Simulation summary

- C on Si's site with added H near the interface of nitrided SiO2 on the polar faces of 4H-SiC, 3.2 Å into the 4H-SiC from interface 1, the Si face, (0001), of 4H-SiC against nitrided SiO2: r2SCAN (remark: one site in one model; the passivant doesn't stay bonded at the defect; not checked against measurements) binding energy (positive if bound) relative to interstitial H 4.9 Å into the 4H-SiC (Fermi level at the VBM of 4H-SiC) 2.45 eV, binding energy (positive if bound) relative to interstitial H 4.9 Å into the 4H-SiC (Fermi level at mid-gap of 4H-SiC) 2.90 eV